## Al7BN8 (#8), Cr in an interstitial position (Cr(i)), ordered alloy
r2SCAN meta-GGA results
closest chromium–nitrogen distance, charge state +3: 1.94 Å
closest chromium–boron distance, charge state +1: 1.94 Å
closest chromium–boron distance, charge state 0: 1.78 Å
closest chromium–boron distance, charge state -1: 1.72 Å
closest chromium–boron distance, charge state -2: 1.78 Å
closest chromium–boron distance, charge state -3: 1.82 Å